Simulation summary

At the r2SCAN level, the (010) monoclinic HgZn₂Se₃ surface (Cc, no. 9) shows a r2SCAN molecular adsorption energy of CH₄ of -0.09 eV.
According to r²SCAN+rVV10, monoclinic GdSb₁₁As₁₂Te₃₆ (Cm, no. 8) has a ρ of 6.12 g/cm^3, a ΔE vs. competing phases of 26 meV/atom and a cohesion energy of 2.81 eV atom⁻¹.
At the r2SCAN level, Ti6NbV7S26 (P-3) (remark: the magnetic order is undecided) shows a maximum local magnetic moment of 1.62 Bohr magnetons, a volume magnetization μ0M of 0.17 T, an abs((N_↑ − N_↓)/(N_↑ + N_↓)) at EF of 91 % and a FM stabilisation energy against the most favourable competing order of 0.2 meV per magnetic atom.
At the r2SCAN level, monoclinic ordered In₀.₂Al₀.₈N (P2₁, no. 4) shows a magnetic moment per atom of 0.00 μB per atom.